First-principles data

Calculations on SiCl2F adsorbed on the Si-terminated CoSi2(111) surface with rev-vdW-DF2 yield a minimum adsorbate–surface Si–Co distance of 2.29 Å, a minimum Si(ads)-Si(surf) bond distance of 2.92 Å, an intra-adsorbate F–Si bond length of 1.62 Å and an intra-adsorbate Si–Cl bond length of 2.09 Å.